## As vacancy with added F near the Al2O3/In-terminated InAs(001) interface, 2.0 Å into the InAs from interface 1, the upper cation-terminated (001) face of InAs against Al2O3
TASK results
remark: one site in one model; shallow levels aren't counted; includes a wider rearrangement of the stack; its depth differs with its charge
q(E_F = E_VBM), InAs: 2 e
stable charge state at the CBM of InAs: 0.00 e